Calculated properties

compound, symmetry, system, functional, remark, result
amorphous In-Ga-O with In:Ga = 1:1, -, "O atom (bonded to 3 In and 1 Ga; 3.06 Å from the defect) at an O vacancy holding one H (charge +1; as H on metal; the missing O was bonded to 1 In and 2 Ga; nearest metals Ga at 1.6 Å, In at 2.2 Å, Ga at 2.8 Å, In at 3.4 Å and Ga at 3.6 Å)", LAK on r²SCAN geometries, such values missed their lab check; a learned potential made the glass; includes a lasting rearrangement of the glass, quadrupole coupling C_Q of ¹⁷O 1.90 MHz
hydroxylated m-HfO₂(001) with 7.6 bridging OH/nm², -, "band of the bend of OH bonded to two Hf (the 2nd highest in wavenumber of 3 such; one mode per cell) at the reacting site before the step O-H* + O-HfCl3* → (O)2HfCl2* + HCl (earlier: HfCl4 binds at O-H and loses Cl as HCl; one surface proton had also moved), slab model with a cell area of 1.1 nm²", rev-vdW-DF2, not checked against measurements, "infrared intensity (per cell, field normal to the surface) 0.7 km/mol"
"hydroxylated wurtzite ZnO(0001), with 5.6 bridging OH per nm²", -, "Cl atom (in Cl2Ga; bonded to Ga) of the adsorbed product of the step O-H* + GaCl3 → O-GaCl2* + HCl, coverage 0.92 per nm²", r²SCAN+rVV10, the slab has an unscreened polarization field; the product may have lower forms, bond length Cl-Ga 2.15 Å; height above the adsorbate-free surface's top heavy atom 3.4 Å
monoclinic O₂Zr, -, "Ni_Zr, charge +1, spin 1/2, about C1 symmetry, nucleus: Zr with 7 O at 2.04 to 2.26 Å, 4.23 Å from the atom with the most spin", HSE06, "hardly checked against measurements for such a metal; a lower, rearranged state exists; the isotropic part is numerically unsure by about 3 MHz; the isotropic part lacks core polarization", isotropic ⁹¹Zr hyperfine coupling a -0.80 MHz
tetragonal BaO₃Ti, -, Ca_Ba, DD-RSH-CAM, the perfect host is probably unstable at 0 K; the carriers may be the host's own; a charge may not be stable, highest stable charge 2 e
Aurivillius-phase Bi₂O₉SrTa₂, "Cmc2₁, orthorhombic", Mo_Ta, G0W0@r²SCAN + r²SCAN relaxation energies, less sure for a partly filled d or f shell; the host's gap is unsure; not converged with the cell's size; not checked against measurements, transition level above valence band (+1/0) 2.72 eV; transition level above valence band (0/-1) 3.62 eV
Rh in place of one Si atom in the top plane of the Si-terminated PtSi(011) surface, -, "axes b < a < c, Rh relaxes off the site", rev-vdW-DF2, this method missed its lab check on pure metals, "substitution energy (Rh taken from solid Rh, Si returned to solid Si) 1.42 eV; segregation energy (from the like site 5.1 Å deep, negative if this site is favored) -0.22 eV"
GaN, -, "(Fe_Ga + V_N) complex, total magnetization (μB): 5 for q = +1, 4 for q = 0", r2SCAN, "the carrier changes its orbital on the way; such barriers missed their lab check, and real ones can be far lower", Marcus capture barrier (electron capture at charge +1) 0.21 eV; classical capture barrier from the configuration-coordinate curves (hole capture at charge 0) 0.19 eV; Marcus capture barrier (hole capture at charge 0) 0.20 eV
V, "Im3̄m, cubic", "Clᵢ, lowest-energy site, Cl coordinated by 6 V", r2SCAN, "run without spin, though r2SCAN would give the crystal moments", Bader charge of Cl -1.33 e; Bader volume of Cl 14.5 Å³
gas-phase formation of Hf(CH₃O)₃I and CH₃OH from Hf(CH₃O)₄ and HI by protonolysis, -, -, PW6B95-D3(BJ)//ωB97X-D3(BJ), the same calculation in ωB97M-V missed its lab check on transition metals' reaction enthalpies, reaction enthalpy at 298 K -27.5 kJ/mol
"amorphous multicomponent oxide with In, Ga and Zn cations in a mole ratio of 1:3:6", -, "Zn atom (bonded to 4 O; 2.77 Å from the defect) at an O vacancy holding two H (charge 0; as two H on metals; the missing O was bonded to 4 Zn; nearest metals Zn at 1.8 Å, Zn at 2.1 Å, Zn at 2.4 Å, Zn at 2.8 Å and Ga at 3.4 Å)", HSE06 on r²SCAN geometries, such values missed their lab check; a learned potential made the glass, quadrupole coupling C_Q of ⁶⁷Zn 39.1 MHz
Si(100)-2×1 fully terminated by H–Si–Si–H dimers, -, "reaction Si-H* + AlMe2Cl → Si-Me* + AlHMeCl (ligand's swap with surface hydrogen), computational cell spanning 1.18 nm^2", r²SCAN+rVV10, -, length of the new Si-C bond in the product 1.88 Å